1. (10-10) face of α-quartz SiO2 carrying 7.6 vicinal silanol groups per nm², etch step (*O)3SiF + Cl2(g) → (*O)2SiClF + *OCl (Cl2 breaking the Si-O back bond), lateral cell size: 1.31 nm²: r2SCAN+rVV10 (remark: the reference surface relaxed to a lower form) equilibrium length of the product's new Si-Cl bond 2.04 Å, equilibrium length of the product's new O-Cl bond 1.70 Å
2. amorphous In2O3 containing an O_i defect, site where the defect resides as a peroxide in charge state 0, first O coordinated by In (2.15, 2.40 Å), second O by In (2.20, 2.23, 2.26 Å), Fermi level at the conduction band minimum, relative to ½O2: HSE06 (relaxed in HSE06) (remark: a learned potential made the glass; not checked against measurements, and a related check on crystals missed; one site in one model) energy required to form the defect in charge state -2 -0.13 eV
3. bixbyite Y2O3, Zr-H pair (Zr_Y–H_i), charge state -1, C1 symmetry: RPBE at r2SCAN's lattice average distance between the defect H atom and 4 neighboring Y atoms 2.305 Å
4. 1.9 H/nm² adsorbed on the initially bare 4H-SiC (11-20) surface, in-plane supercell area: 1.07 nm2: r2SCAN+rVV10 mean net atomic charge (Bader) of added H with 1 C neighbors 0.04 e, mean length of the H-C bonds formed by added H with C coordination number 1 1.098 Å
5. SiH3SiH2SiH2 on the Si-terminated IrSi(011) surface (axes b < a < c) with a precoverage of 7.6 Si per nm², periodic surface cell of 1.57 square nanometres: r2SCAN+rVV10//rev-vdW-DF2 (remark: the same calculation in rev-vdW-DF2 missed its lab check on clean surfaces; an adsorbate has partly split; an adsorbed state may be short-lived) change in adsorption energy relative to the clean surface (positive = weaker binding) 1.49 eV
6. diamond-cubic Ge (space group Fd-3m, No. 227), Al-O pair (Al_Ge–O_i), at the measured lattice, charge -1, Cs symmetry, local vibrational mode: the 2nd highest of 4: r2SCAN meta-GGA ν_harm 536 cm⁻¹, harmonic mode frequency ω (64-site supercell, Brillouin zone sampled at one point) 531 cm⁻¹, harmonic vibrational frequency with ¹⁸O substituted for ¹⁶O at the defect O atom 525 cm⁻¹
7. hydroxylated HfO2 (monoclinic) (001), 7.6 bridging OH/nm^2, reaction O-H* + Ta(NMe2)5 → O-Ta(NMe2)4* + HNMe2 (first ligand exchange), 1.06 nm² simulation cell: r2SCAN+rVV10 (remark: crowded by its periodic images) change in activation energy on including ZPE, with the adsorbed state as the initial state -0.06 eV, ΔZPE of the transition state relative to the separated reactants -0.06 eV
8. a free-standing (-201) film of 6 cation layers cut from θ (C2/m) Al2O3, indexed on a 11.8 × 2.9 × 5.6 Å cell, 2×1 cell, with 4 H2O taken up on each face per 41 Å² cell: PBEsol on r2SCAN+rVV10 geometries (remark: not checked against measurements; some molecules are loosely bound and turn easily; sensitive to the arrangement of H) absolute vacuum-level difference between the two surfaces 0.00 eV
9. clean (111) surface of CuO, top Cu atom (originally bonded to 3 O) carrying 2 Cl and 1 TMEDA (the surface has 2 H on its O atoms; TMEDA = tetramethylethylenediamine), in-plane supercell area: 1.39 nm2: r2SCAN+rVV10 (remark: a state may be metastable; another spin state is close in energy; r2SCAN+rVV10 distorts this crystal's cell) Bader partial charge on the copper atom 0.74 e, sum of the Bader charges of the ligands -0.99 e, Cu atom outward displacement 2.52 Å, number of surface atoms still bonded to the Cu atom 0
10. bare Cu(111) surface, As atom (bonded to 3 N, and to Cu of the surface) of intact adsorbed As(NMe2)3, adsorbed at a surface density of 1.14 × 10¹⁴ per cm²: r2SCAN ΔSCF on r2SCAN+rVV10 geometries (remark: its lab check passed, but had no case like this; its calibration, in a metal, may not carry over) EB(As 3d5/2) (EF = 0, calibrated to one experimental line) 43.21 eV
11. (2×1)-reconstructed silicon (100) surface with one fluorine atom bonded to each dimer atom, recoil ejection of Si from the surface, outward normal recoil of Si (4 Si-Si surface bonds, depth 2.71 Å below the top atom), cell area 1.18 nm², 0 K: RPBE on r2SCAN geometries (remark: the same calculation in r2SCAN missed its lab check on differences between elements' cohesive energies) single-point removal energy of neutral Si with no geometry optimization 8.18 eV
12. CHF3 adsorbed on bare InP(110), coverage 0.68 per nm², intact: r2SCAN+rVV10 shortest F-In bond length between adsorbate and surface 2.65 Å, largest-magnitude change in C-F bond length on adsorption (signed) 0.031 Å, largest-magnitude change in C-H bond length on adsorption (signed) -0.001 Å
13. cadmium-doped zinc blende ZnS, 41.7 at.% on the cation sublattice, fully relaxed Zn28Cd20S48 supercell, one special quasi-random structure: GGA-PBEsol (remark: not checked against measurements) cell length a 5.547 Å
14. reaction MoO(PhEt)* → MoO* + PhEt* on Mo(110), PhEt: ethylbenzene: harmonic transition-state theory on r2SCAN+rVV10//rev-vdW-DF2 (remark: the same calculation in rev-vdW-DF2 missed its lab check on barriers; an adsorbate's ring lies on the surface, and has nearly left its metal; the saddle has no imaginary mode on a rigid slab) log10 of the forward rate constant in s⁻¹ at 200 °C 5.1, log10 of the forward rate constant in s⁻¹ at 300 °C 6.5, log10 of the forward rate constant in s⁻¹ at 400 °C 7.4
15. 2H-WS2, Nb-vacancy pair (NbW–VW), 2H polytype, at the measured lattice, charge -1, atom: Nb with 6 S at 2.40 to 2.47 Å and 1 W at 3.04 Å, part of the defect: r2SCAN ΔSCF (remark: such values missed their lab check, which had only other elements) Nb 3d BE shift referenced to the niobium-on-tungsten defect with charge -1 0.37 eV, initial-state term of ΔEB(Nb 3d) (reference: Nb on the W site, defect charge -1) 0.37 eV, final-state contribution to the Nb 3d core-level shift relative to Nb on the W site in charge state -1 0.00 eV
16. amorphous form of Ga2O3, O atom (bonded to 3 Ga; 3.42 Å from the defect) at interstitial H (charge +1; as a hydroxyl; nearest metals Ga at 2.4 Å, Ga at 2.7 Å, Ga at 3.1 Å, Ga at 3.3 Å and Ga at 3.3 Å): r2SCAN meta-GGA (remark: such values missed their lab check; a learned potential made the glass) ¹⁷O quadrupole coupling constant (C_Q) 5.21 MHz, η (EFG) 0.36
17. [Zr(HPO4)2(OH)(H2O)2]⁻(aq), pentagonal bipyramidal, singlet, ligand bound by 4 phosphoryl O, protonated at phosphoryl O ×2; ligand, in any protonation state: phosphate: ωB97M-V/SMD//B3LYP-D4 with no outer waters lowest Wiberg bond order from Zr to the ligand's phosphoryl O 0.49, WBI_max(Zr–O_P), ligand phosphoryl O 0.52, Zr–OH Wiberg bond index 0.94, smallest Zr–O(water) Wiberg bond index (WBI) 0.28, largest Zr–water Wiberg bond order 0.34
18. oxidation of the Si–Ge bond in the SiGe cluster model Si(GeH3)(OH)2-GeH3 by HO2⁻ in water, etchant conc. 1 M, multistep oxidation, 0 extra explicit H2O: ωB97M-V/SMD//B3LYP-D4 (remark: this method missed its lab check; with so few waters the separated reactants lie too high, so the etchant seems too reactive) Gibbs free energy of the reactant complex relative to the separated reactants at 25 °C -27.1 kJ/mol, ΔG at 25 °C from the separated reactants to the first transition state (Si–O bond formation with hydrogen transfer) 3.6 kJ/mol, free energy of the adduct intermediate relative to the isolated reactants at 25 °C -40.1 kJ/mol, G_rel of TS2 (Ge–O formation, Si–Ge and O–O scission, H-transfer, 25 °C, zero at isolated reactants) -16.5 kJ/mol, ΔG of the product complex vs. separated reactants (25 °C) -498.1 kJ/mol
19. single interstitial Hf atom in a-Ta50C25N25, largest-void insertion with ionic relaxation, mean of the per-site values: PBEsol on r2SCAN geometries (remark: the same calculation in r2SCAN missed its lab check; a learned potential made the glass; some hops end in hardly any well; single hops understate the barrier to diffusion) lowest barrier for a single hop 2.50 eV, solution energy at the saddle point of the lowest-barrier hop, relative to bulk Hf 1.07 eV
20. Al0.75Sc0.25N in the zinc blende structure with silicon occupying 8.33% of the cation sites and carbon 8.33% of the anion sites, fully relaxed Al32Sc12Si4C4N44 supercell, one special quasi-random structure: DFT-LDA (remark: not checked against measurements) cell length a 4.457 Å
21. a Si vacancy with added 3 H near the interface of Si3N4 on Si(001), 1.2 Å into the Si from interface 1: HSE06 hybrid DFT (remark: one site in one model; a nearby site is lower; a lower state of another sort isn't counted; includes a wider rearrangement of the stack; its depth differs with its charge; this method missed its lab check) thermodynamic charge-state transition energy (+1/0) from the top of the silicon valence band 0.30 eV
22. 2H-AlN, Si-Zn pair (SiAl–ZnAl), charge +1, spin 1/2, about C1 symmetry, nucleus: N with 3 Al at 1.85 to 1.89 Å and 1 Zn at 1.95 Å, 3.28 Å from the atom with the most spin: HSE06 hybrid DFT atomic p spin population ρp (PAW sphere) 0.050 electrons
23. the gas-phase oxidative addition Ru(cod)(CO)2 + CH3CH2I → Ru(C2H5)(cod)I(CO)2, cod: 1,5-cyclooctadiene: ωB97M-V//ωB97X-D3(BJ) Eckart κ(T) for the highest transition state at T = 100 °C 1.2, Eckart κ(T) for the highest transition state at T = 200 °C 1.1, Eckart κ(T) for the highest transition state at T = 300 °C 1.1, Eckart κ(T) for the highest transition state at T = 400 °C 1.1
24. interstitial O near SiO2 on polar GaN faces, 0.2 Å into the GaN from interface 1, the Ga face, (0001), of GaN against SiO2, bonded to 4 Ga at charge +2, bonded to 3 Ga at charge -2: HSE06 hybrid DFT (remark: one site in one model) total spin magnetization in charge state 0 0.00 Bohr magnetons, minimum bond length at the O atom (O–N bond), charge state 0 1.491 Å, IAO partial charge on O (charge state 0) -0.49 e